Calculated properties

[PBEsol on HSE06 geometries] wurtzite GaN (P63mc), Ga on N's site, charge +3, spin 1/2, about Cs symmetry, nucleus: Ga with 2 N at 2.13 Å and 3 Ga at 2.38 to 2.39 Å, part of the defect and with the most spin (remark: this charge is never the stable one; the sign means little, as η is near 1): quadrupole coupling eQVzz/h of ⁶⁹Ga = 27.4 MHz